compound, space group, theory, result
rhombohedral Au4IrRh3La8, "R-3m, rhombohedral", r2SCAN, La 5d contribution to N(EF) in states per eV per La atom 0.54; La 4f contribution to N(EF) in states per eV per La atom 0.060; Rh 4d contribution to N(EF) in states per eV per Rh atom 0.078; Ir 5d contribution to N(EF) in states per eV per Ir atom 0.080; Au 5d contribution to N(EF) in states per eV per Au atom 0.029
tetragonal Ir2RuV3, "P4/mmm, tetragonal", r2SCAN, V 3d contribution to N(EF) in states per eV per V atom 1.12; Ru 4d contribution to N(EF) in states per eV per Ru atom 0.56; Ir 5d contribution to N(EF) in states per eV per Ir atom 0.37
orthorhombic RhCa3N3, "Cmcm, orthorhombic", r2SCAN, Ca 3d contribution to N(EF) in states per eV per Ca atom 0.22; Rh 4d contribution to N(EF) in states per eV per Rh atom 0.79; N 2p contribution to N(EF) in states per eV per N atom 0.37
cubic CuPtMg2, "Fm-3m, cubic", r2SCAN, Pt 5d contribution to N(EF) in states per eV per Pt atom 0.19; Cu 3d contribution to N(EF) in states per eV per Cu atom 0.066
orthorhombic Al2YLa, "Imm2, orthorhombic", r2SCAN, La 5d contribution to N(EF) in states per eV per La atom 0.54; La 4f contribution to N(EF) in states per eV per La atom 0.067; Y 4d contribution to N(EF) in states per eV per Y atom 0.52; Al 3p contribution to N(EF) in states per eV per Al atom 0.27
Na3PaU2Te6, C2/m, r2SCAN+rVV10, Pa 6d contribution to N(EF) in states per eV per Pa atom 0.23; Pa 5f contribution to N(EF) in states per eV per Pa atom 1.45; U 6d contribution to N(EF) in states per eV per U atom 0.37; U 5f contribution to N(EF) in states per eV per U atom 0.21; Te 5s contribution to N(EF) in states per eV per Te atom 0.002; Te 5p contribution to N(EF) in states per eV per Te atom 0.040
La6GeSe3S2, C2/m, r2SCAN+rVV10, La 5d contribution to N(EF) in states per eV per La atom 0.59; La 4f contribution to N(EF) in states per eV per La atom 0.12; Ge 4s contribution to N(EF) in states per eV per Ge atom 0.002; Ge 4p contribution to N(EF) in states per eV per Ge atom 0.13; Se 4p contribution to N(EF) in states per eV per Se atom 0.059; S 3p contribution to N(EF) in states per eV per S atom 0.042
SnSi23, Pm-3n, r2SCAN, Sn 5s contribution to N(EF) in states per eV per Sn atom 0.035; Sn 5p contribution to N(EF) in states per eV per Sn atom 1.45; Si 3p contribution to N(EF) in states per eV per Si atom 0.11
tetragonal Zn2ScSi, "P4/mmm, tetragonal", r2SCAN, Sc 3d contribution to N(EF) in states per eV per Sc atom 0.53; Zn 3d contribution to N(EF) in states per eV per Zn atom 0.007; Si 3p contribution to N(EF) in states per eV per Si atom 0.14
orthorhombic AlGaCu2, "Pmmn, orthorhombic", r2SCAN, Cu 3d contribution to N(EF) in states per eV per Cu atom 0.054; Ga 4s contribution to N(EF) in states per eV per Ga atom 0.044; Ga 4p contribution to N(EF) in states per eV per Ga atom 0.19; Al 3p contribution to N(EF) in states per eV per Al atom 0.13
trigonal Hf2N (dihafnium nitride), "P-3m1, trigonal", r2SCAN, Hf 5d contribution to N(EF) in states per eV per Hf atom 0.89; N 2p contribution to N(EF) in states per eV per N atom 0.13
orthorhombic PtNiP, "Pmn2_1, orthorhombic", r2SCAN, Ni 3d contribution to N(EF) in states per eV per Ni atom 0.52; Pt 5d contribution to N(EF) in states per eV per Pt atom 0.17; P 3p contribution to N(EF) in states per eV per P atom 0.26
Mo3Se2S2, P1, r2SCAN, Mo 4d contribution to N(EF) in states per eV per Mo atom 0.73; Se 4p contribution to N(EF) in states per eV per Se atom 0.23; S 3p contribution to N(EF) in states per eV per S atom 0.24
tetragonal CuPd6Ta, "P4/mmm, tetragonal", r2SCAN, Ta 5d contribution to N(EF) in states per eV per Ta atom 0.65; Pd 4d contribution to N(EF) in states per eV per Pd atom 0.54; Cu 3d contribution to N(EF) in states per eV per Cu atom 0.44
Sc8CoZn3, P63mc, r2SCAN, Sc 3d contribution to N(EF) in states per eV per Sc atom 1.01; Co 3d contribution to N(EF) in states per eV per Co atom 0.49; Zn 3d contribution to N(EF) in states per eV per Zn atom 0.012
orthorhombic Al3Cu5, "Cmmm, orthorhombic", r2SCAN, Cu 3d contribution to N(EF) in states per eV per Cu atom 0.054; Al 3p contribution to N(EF) in states per eV per Al atom 0.24
monoclinic Ga2In3Co2Hf4, "P2/m, monoclinic", r2SCAN, Hf 5d contribution to N(EF) in states per eV per Hf atom 0.43; Co 3d contribution to N(EF) in states per eV per Co atom 0.29; In 5s contribution to N(EF) in states per eV per In atom 0.018; In 5p contribution to N(EF) in states per eV per In atom 0.18; Ga 4s contribution to N(EF) in states per eV per Ga atom 0.016; Ga 4p contribution to N(EF) in states per eV per Ga atom 0.19
tetragonal BiAlPd6, "P4/mmm, tetragonal", r2SCAN, Pd 4d contribution to N(EF) in states per eV per Pd atom 0.23; Al 3p contribution to N(EF) in states per eV per Al atom 0.045; Bi 6s contribution to N(EF) in states per eV per Bi atom 0.005; Bi 6p contribution to N(EF) in states per eV per Bi atom 0.15
Fe2CoInN, P4/mmm, r2SCAN, Fe 3d contribution to N(EF) in states per eV per Fe atom 0.60; Co 3d contribution to N(EF) in states per eV per Co atom 0.71; In 5s contribution to N(EF) in states per eV per In atom 0.068; In 5p contribution to N(EF) in states per eV per In atom 0.074; N 2p contribution to N(EF) in states per eV per N atom 0.081
orthorhombic Pt2Ba3Sb3, "Cmcm, orthorhombic", r2SCAN+rVV10, Ba 5d contribution to N(EF) in states per eV per Ba atom 0.14; Pt 5d contribution to N(EF) in states per eV per Pt atom 0.23; Sb 5s contribution to N(EF) in states per eV per Sb atom 0.011; Sb 5p contribution to N(EF) in states per eV per Sb atom 0.29
cubic CuPtHfSc, "F-43m, cubic", r2SCAN, Sc 3d contribution to N(EF) in states per eV per Sc atom 0.68; Hf 5d contribution to N(EF) in states per eV per Hf atom 1.03; Pt 5d contribution to N(EF) in states per eV per Pt atom 0.21; Cu 3d contribution to N(EF) in states per eV per Cu atom 0.13
tetragonal W5Nb4, "I4/mmm, tetragonal", r2SCAN, Nb 4d contribution to N(EF) in states per eV per Nb atom 0.49; W 5d contribution to N(EF) in states per eV per W atom 0.36
triclinic VHgCl3, "P-1, triclinic", r2SCAN+U+rVV10, Hg 5d contribution to N(EF) in states per eV per Hg atom 0.007; V 3d contribution to N(EF) in states per eV per V atom 1.37; Cl 3p contribution to N(EF) in states per eV per Cl atom 0.11
monoclinic Pt5IrMg6, "P2/m, monoclinic", r2SCAN, Ir 5d contribution to N(EF) in states per eV per Ir atom 0.42; Pt 5d contribution to N(EF) in states per eV per Pt atom 0.14